compound, system, theory, remark, lower limit of log10 of the uptake rate on TiSi2(001) over that on HfO2 at 150 °C, upper limit of the common logarithm of the ratio of the uptake rate on the (001) surface of TiSi2 to that on HfO2 at 150 °C
bare (001) face of TiSi2 in the C54 structure versus a-HfO2 with an areal OH density of 6.7 nm⁻², "initial uptake of tetrakis(dimethylamido)hafnium after the inhibitor acetylacetone (enol) (100 Pa; a layer with a one-molecule gap in each cell wherever it stays), precursor pressure at the surface 10 Pa", transition-state theory on r2SCAN+rVV10 (no better than guessing on published processes), "this method missed its lab check on sticking probabilities; first steps on ideal surfaces, not a film's selectivity; one patch of a glass that a learned potential made; the limits are for a further step that takes 1 s or no time; the slab has a lower form; this approach missed its lab check on selectivity; uptake on HfO2 is rough; uptake on TiSi2(001) may be too low", 7.3, 18.0